Simulation summary

r²SCAN+rVV10 predicts that a full inhibitor layer of CF3C2H4SH (bound by CF3C2H4SH + OH* → C3H4SF3* + H2O) on OH-terminated amorphous SiO$_{2}$ (4.1 OH nm⁻²) (A = 1.45 nm², θ = 3.4 molecules nm⁻²) (remark: one patch of a glass that a learned potential made; the full layer is unfavourable at 200 °C and 100 Pa; the slab has a lower form; this layer may not form) has a maximum pinhole diameter after loss of the most weakly bound molecule of 3.1 Å, a van der Waals surface coverage of 0.90, a largest opening diameter of 1.9 Å and a mean molecular height above the surface, measured to the topmost atom of 3.6 Å.
r²SCAN+rVV10 predicts that a full inhibitor layer of methanesulfonic acid (bound by MeSO3H → CH3SO3* + ½ H2) on Ru (0001), bare (A = 1.57 nm², θ = 5.7 molecules nm⁻²) has a maximum pinhole diameter after loss of the most weakly bound molecule of 2.5 Å, a van der Waals surface coverage of 0.99, a largest opening diameter of 0.2 Å and a mean molecular height above the surface, measured to the topmost atom of 4.8 Å.
r²SCAN+rVV10 gives a full inhibitor layer of methanethiol (bound by MeSH + NH2* → CH3S* + NH3) on amorphous Si3N4 with 4.3 NH2 and 4.3 NH per nm² (1.16 nm² cell, 3.4 molecules per nm²) (remark: one patch of a glass that a learned potential made; the slab has a lower form; this layer may not form) a maximum pinhole diameter after loss of the most weakly bound molecule of 5.1 Å, a van der Waals surface coverage of 0.61, a largest opening diameter of 3.7 Å and a mean molecular height above the surface, measured to the topmost atom of 2.1 Å.
r²SCAN+rVV10 predicts that a full inhibitor layer of tris(dimethylamino)(methyl)silane (bound by SiMe(NMe2)3 → SiC5H15N2* + C2H6N*) on bare W(110) (1.48 nm² cell, 1.3 molecules per nm²) has a maximum pinhole diameter after loss of the most weakly bound molecule of 6.8 Å, a van der Waals surface coverage of 0.91, a largest opening diameter of 1.6 Å and a mean molecular height above the surface, measured to the topmost atom of 4.7 Å.
r²SCAN+rVV10 gives a full inhibitor layer of bis(dimethylamino)dimethylsilane (bound by SiMe2(NMe2)2 → SiC4H12N* + C2H6N*) on clean TiN (100) facet (A = 1.78 nm², θ = 1.1 molecules nm⁻²) a maximum pinhole diameter after loss of the most weakly bound molecule of 9.0 Å, a van der Waals surface coverage of 0.72, a largest opening diameter of 2.9 Å and a mean molecular height above the surface, measured to the topmost atom of 4.0 Å.
r²SCAN+rVV10 gives a full inhibitor layer of 1,3-dimethylimidazol-2-ylidene (bound by IMe → C5H7N2* + ½ H2) on Cu (111), bare (A = 1.48 nm², θ = 3.4 molecules nm⁻²) a maximum pinhole diameter after loss of the most weakly bound molecule of 2.2 Å, a van der Waals surface coverage of 0.92, a largest opening diameter of 1.2 Å and a mean molecular height above the surface, measured to the topmost atom of 5.3 Å.
r²SCAN+rVV10 gives a full inhibitor layer of acetylacetone (enol) (bound by Hacac + OH* → C5H7O2* + H2O) on hydroxylated monoclinic ZrO$_{2}$(-111) facet bearing 4.5 bridging OH groups per square nanometer (A = 1.33 nm², θ = 3.0 molecules nm⁻²) a maximum pinhole diameter after loss of the most weakly bound molecule of 3.7 Å, a van der Waals surface coverage of 0.89, a largest opening diameter of 1.4 Å and a mean molecular height above the surface, measured to the topmost atom of 4.0 Å.
r²SCAN+rVV10 gives a full inhibitor layer of aniline (bound by aniline + OH* → C6H6N* + H2O) on model native oxide of Cu: Cu$_{2}$O(100), bridging OH coverage 5.6 per nm² (A = 1.43 nm², θ = 4.2 molecules nm⁻²) a maximum pinhole diameter after loss of the most weakly bound molecule of 2.6 Å, a van der Waals surface coverage of 0.95, a largest opening diameter of 1.1 Å and a mean molecular height above the surface, measured to the topmost atom of 4.6 Å.